Q: What does rev-vdW-DF2 give for PhSH adsorbed on Ru(0001), with a quarter layer of O in hcp hollows (2×2) (0.99 intact molecules per nm²) (remark: at best metastable, as a reacted form is lower in r2SCAN+rVV10)?
A: The closest bonding distance of adsorbate S to surface Ru is 2.42 Å.